First-principles data

Mn-Pd-Ga compound Mn3Pd12Ga (P4/mmm, #123) / r2SCAN meta-GGA / density: 10.59 g/cm³ / energy above competing phases: 17 meV/atom / cohesive energy: 4.24 eV/atom / states at Fermi level: 0.87 per eV per atom
L21 Co2MnSi / r2SCAN meta-GGA / density: 7.66 g/cm³ / energy above competing phases: -66 meV/atom / cohesive energy: 4.83 eV/atom / states at Fermi level: 0.28 per eV per atom
Ga2O8Si3 (P-1, #2) / r2SCAN meta-GGA / density: 3.14 g/cm³ / cohesive energy: 5.80 eV/atom
Zr-W-Mo compound ZrWMo (Imma, #74) / r2SCAN meta-GGA / density: 11.17 g/cm³ / energy above competing phases: 4 meV/atom / cohesive energy: 6.56 eV/atom / states at Fermi level: 0.46 per eV per atom
Li-Er-Ir compound LiEr3Ir2 (P4/mmm, #123) / r2SCAN meta-GGA / density: 11.55 g/cm³ / energy above competing phases: 120 meV/atom / states at Fermi level: 0.66 per eV per atom
RhInSb (Cmce) / r2SCAN+rVV10 / density: 9.23 g/cm³ / energy above competing phases: 77 meV/atom / cohesive energy: 4.15 eV/atom / states at Fermi level: 0.38 per eV per atom
lutetium copper oxide LuCuO3 (Pnma, #62) / r2SCAN meta-GGA / density: 8.80 g/cm³ / energy above competing phases: 47 meV/atom / cohesive energy: 5.59 eV/atom
Bi2Ge2Te5 (P3m1, #156), no spin / r2SCAN+D4 / density: 7.08 g/cm³; vs experimental value: Bi2Ge2Te5 (trigonal, P-3m1): density 7.244 g/cm³ (calculated from lattice parameters)
AgBi4ITe6 (P3m1, #156), no spin / r2SCAN+D4 / density: 7.36 g/cm³
YCoSn (Pnma), no spin / r2SCAN+rVV10 / density: 7.44 g/cm³ / cohesive energy: 4.72 eV/atom / states at Fermi level: 0.622 per eV per atom
tin sulfide SnS (P21/m, #11) / r2SCAN+rVV10 / density: 5.17 g/cm³ / cohesive energy: 3.78 eV/atom; vs experimental value: SnS (Pnma): cohesive energy 682 kJ/mol (heats of formation); SnS (herzenbergite, Pnma): density 5.22 g/cm³
mercury cadmium rhodium telluride Hg7Cd24RhTe32 (P-43m, #215) / r2SCAN+rVV10 / density: 6.25 g/cm³ / energy above competing phases: 37 meV/atom / cohesive energy: 2.33 eV/atom / states at Fermi level: 0.00 per eV per atom
ScAu4 (P21/m), no spin / r2SCAN meta-GGA / density: 15.50 g/cm³ / cohesive energy: 4.08 eV/atom / states at Fermi level: 0.319 per eV per atom
hexagonal antiperovskite Ba3NSb / r2SCAN meta-GGA / density: 5.45 g/cm³ / energy above competing phases: -123 meV/atom / cohesive energy: 3.77 eV/atom
CuO9P2Zn3 (C2/m, #12) / r2SCAN meta-GGA / density: 4.66 g/cm³ / energy above competing phases: 36 meV/atom / cohesive energy: 4.63 eV/atom
As3Ge3Rb (Pnma, #62) / r2SCAN meta-GGA / density: 4.52 g/cm³ / energy above competing phases: -9 meV/atom / cohesive energy: 3.26 eV/atom
σ-phase CoV2 / r2SCAN meta-GGA / density: 7.38 g/cm³ / energy above competing phases: 27 meV/atom / cohesive energy: 4.82 eV/atom / states at Fermi level: 0.95 per eV per atom
α-B2CuO6Sr2 / r2SCAN+U / density: 4.36 g/cm³ / energy above competing phases: -10 meV/atom
Pb7Ni8FeI8O48 (P1) / r2SCAN meta-GGA / density: 6.60 g/cm³ / energy above competing phases: 21 meV/atom / cohesive energy: 3.67 eV/atom
lead scandium titanium oxide Pb7ScTi8O24 (P4mm, #99) / r2SCAN meta-GGA / density: 7.20 g/cm³ / energy above competing phases: 44 meV/atom / cohesive energy: 5.88 eV/atom / states at Fermi level: 0.12 per eV per atom
Co47NiGa16 (Fmm2) / r2SCAN meta-GGA / density: 8.96 g/cm³ / energy above competing phases: 80 meV/atom / cohesive energy: 4.28 eV/atom / states at Fermi level: 0.87 per eV per atom
CdNb2O6 (Pbcn) / r2SCAN meta-GGA / density: 5.84 g/cm³ / energy above competing phases: -46 meV/atom / cohesive energy: 6.05 eV/atom; vs experimental value: density 5.93 g/cm³ (single crystal, 290 K)
Ba2La2MgO12Ti3 (R-3m, #166) / r2SCAN meta-GGA / density: 6.09 g/cm³ / energy above competing phases: 23 meV/atom / cohesive energy: 6.55 eV/atom
F6OZn4 (P42/nmc, #137) / r2SCAN meta-GGA / density: 5.45 g/cm³ / energy above competing phases: 41 meV/atom / cohesive energy: 3.65 eV/atom
Ba16NiSc7Mo8O48 (Fmmm) / r2SCAN+U / density: 6.22 g/cm³ / energy above competing phases: 1 meV/atom
lithium zinc vanadium oxide LiZnVO4 (R3, #146) / r2SCAN+U / density: 3.43 g/cm³ / energy above competing phases: -20 meV/atom; vs experimental value: LiZnVO4 (spinel, Fd-3m): density 4.34 g/cm³ (high-pressure spinel form, X-ray density)
O13Si4V4 (P-1, #2) / r2SCAN+U / density: 3.68 g/cm³ / energy above competing phases: 78 meV/atom
Pb3GeO5 (P21) / r2SCAN meta-GGA / density: 8.29 g/cm³ / energy above competing phases: -3 meV/atom / cohesive energy: 4.42 eV/atom
scandium manganese germanide ScMn6Ge6 (P6/mmm, #191) / r2SCAN meta-GGA / density: 7.31 g/cm³ / energy above competing phases: 1 meV/atom / cohesive energy: 3.87 eV/atom / states at Fermi level: 0.23 per eV per atom
skutterudite-type NiSb3 / r2SCAN meta-GGA / density: 7.26 g/cm³ / energy above competing phases: 15 meV/atom / cohesive energy: 3.20 eV/atom / states at Fermi level: 0.63 per eV per atom
La-Ni-Au compound LaNiAu2 (Cmcm, #63) / r2SCAN meta-GGA / density: 12.46 g/cm³ / energy above competing phases: 45 meV/atom / cohesive energy: 4.48 eV/atom / states at Fermi level: 0.51 per eV per atom
gadolinium scandium vanadium oxide Gd7Sc8VO16 (R-3m, #166) / r2SCAN meta-GGA / density: 5.42 g/cm³ / energy above competing phases: 215 meV/atom / cohesive energy: 6.43 eV/atom / states at Fermi level: 0.22 per eV per atom